Simulation summary

Ni2PtSe6 (space group C2/m); r2SCAN+rVV10; reflectivity at 450 nm: 55 %; reflectivity at 550 nm: 58 %; reflectivity at 633 nm: 57 %; reflectivity at 650 nm: 56 %
MgV2Rh9 intermetallic (space group P4/mmm, tetragonal); r²SCAN; reflectivity at 450 nm: 74 %; reflectivity at 550 nm: 76 %; reflectivity at 633 nm: 75 %; reflectivity at 650 nm: 74 %
Ag6ZnSn intermetallic (space group Amm2, orthorhombic); r²SCAN; reflectivity at 450 nm: 74 %; reflectivity at 550 nm: 78 %; reflectivity at 633 nm: 81 %; reflectivity at 650 nm: 81 %
MoPt5Zn4 intermetallic (space group P4/mmm, tetragonal); r²SCAN; reflectivity at 450 nm: 53 %; reflectivity at 550 nm: 62 %; reflectivity at 633 nm: 67 %; reflectivity at 650 nm: 67 %
Pt5HgP (space group P4/mmm); r²SCAN; reflectivity at 450 nm: 57 %; reflectivity at 550 nm: 64 %; reflectivity at 633 nm: 62 %; reflectivity at 650 nm: 61 %
FeRh2Zn intermetallic (space group P4/mmm, tetragonal); r²SCAN; reflectivity at 450 nm: 61 %; reflectivity at 550 nm: 59 %; reflectivity at 633 nm: 54 %; reflectivity at 650 nm: 54 %
La3Ni2Zn2 intermetallic (space group C2/m, monoclinic); r²SCAN; reflectivity at 450 nm: 56 %; reflectivity at 550 nm: 56 %; reflectivity at 633 nm: 60 %; reflectivity at 650 nm: 60 %
Hf (hafnium) (space group P6_3/mmc, hexagonal); r²SCAN; reflectivity at 450 nm: 48 %; reflectivity at 550 nm: 47 %; reflectivity at 633 nm: 56 %; reflectivity at 650 nm: 58 %
scandium palladium telluride (Sc6PdTe2) (space group P-62m, hexagonal); r²SCAN; reflectivity at 450 nm: 41 %; reflectivity at 550 nm: 44 %; reflectivity at 633 nm: 53 %; reflectivity at 650 nm: 53 %
HfTaC (space group P3m1); r²SCAN; reflectivity at 450 nm: 40 %; reflectivity at 550 nm: 46 %; reflectivity at 633 nm: 45 %; reflectivity at 650 nm: 45 %
La2Fe2Al intermetallic (space group P4/mbm, tetragonal); r²SCAN; reflectivity at 450 nm: 54 %; reflectivity at 550 nm: 59 %; reflectivity at 633 nm: 60 %; reflectivity at 650 nm: 61 %
Pt3In2Bi intermetallic (space group Cmcm, orthorhombic); r²SCAN; reflectivity at 450 nm: 53 %; reflectivity at 550 nm: 56 %; reflectivity at 633 nm: 60 %; reflectivity at 650 nm: 61 %
barium ruthenium oxide (Ba3RuO7) (space group P4/mbm, tetragonal); r²SCAN; reflectivity at 450 nm: 39 %; reflectivity at 550 nm: 29 %; reflectivity at 633 nm: 30 %; reflectivity at 650 nm: 33 %
NiSnBi (space group R-3m); r2SCAN+rVV10; reflectivity at 450 nm: 55 %; reflectivity at 550 nm: 57 %; reflectivity at 633 nm: 55 %; reflectivity at 650 nm: 55 %
V2Ru3Ir3 (space group Pm); r²SCAN; reflectivity at 450 nm: 71 %; reflectivity at 550 nm: 66 %; reflectivity at 633 nm: 63 %; reflectivity at 650 nm: 63 %
LaAu2GaAl (space group P4/nmm); r²SCAN; reflectivity at 450 nm: 49 %; reflectivity at 550 nm: 53 %; reflectivity at 633 nm: 52 %; reflectivity at 650 nm: 52 %
HfTiCr4 (space group F-43m); r²SCAN; reflectivity at 450 nm: 62 %; reflectivity at 550 nm: 66 %; reflectivity at 633 nm: 69 %; reflectivity at 650 nm: 69 %
NbWMo6 intermetallic (space group P4/mmm, tetragonal); r²SCAN; reflectivity at 450 nm: 59 %; reflectivity at 550 nm: 58 %; reflectivity at 633 nm: 60 %; reflectivity at 650 nm: 60 %
LuNiAl intermetallic (space group P-62m, hexagonal); r²SCAN; reflectivity at 450 nm: 54 %; reflectivity at 550 nm: 53 %; reflectivity at 633 nm: 49 %; reflectivity at 650 nm: 48 %
barium gold indium germanide (Ba2AuIn4Ge3) (space group P-4m2, tetragonal); r²SCAN; reflectivity at 450 nm: 57 %; reflectivity at 550 nm: 57 %; reflectivity at 633 nm: 56 %; reflectivity at 650 nm: 56 %
YScMgGa intermetallic (space group F-43m, cubic); r²SCAN; reflectivity at 450 nm: 52 %; reflectivity at 550 nm: 52 %; reflectivity at 633 nm: 58 %; reflectivity at 650 nm: 57 %
Sc3IrZn8 intermetallic (space group R3m, rhombohedral); r²SCAN; reflectivity at 450 nm: 47 %; reflectivity at 550 nm: 50 %; reflectivity at 633 nm: 53 %; reflectivity at 650 nm: 52 %
PdCuIn4 intermetallic (space group P4/mmm, tetragonal); r²SCAN; reflectivity at 450 nm: 78 %; reflectivity at 550 nm: 69 %; reflectivity at 633 nm: 65 %; reflectivity at 650 nm: 66 %
yttrium rhodium boride (Y2RhB10) (space group Pbam, orthorhombic); r²SCAN; reflectivity at 450 nm: 38 %; reflectivity at 550 nm: 40 %; reflectivity at 633 nm: 39 %; reflectivity at 650 nm: 39 %